Computed values

r2SCAN gives interstitial Na in HfO2 (space group Pca21) a shortest Na–O bond length, q = +1 of 1.99 angstrom.
harmonic transition-state theory on r2SCAN+rVV10//rev-vdW-DF2 gives the decomposition of chemisorbed or physisorbed CHNH2 to surface-bound CHNH and H on N/Ti-terminated TiN(100) (remark: the same calculation in rev-vdW-DF2 missed its lab check on barriers; the barrier may be too low, as DFT didn't follow the whole path) a base-10 logarithm of the forward reaction rate constant in s⁻¹ at 200 °C of 4.3, a base-10 logarithm of the forward reaction rate constant in s⁻¹ at 300 °C of 6.1, a base-10 logarithm of the forward reaction rate constant in s⁻¹ at 400 °C of 7.3 and a lg(k_rev/s⁻¹) at 300 °C, site-normalised, unit coverages of 4.5.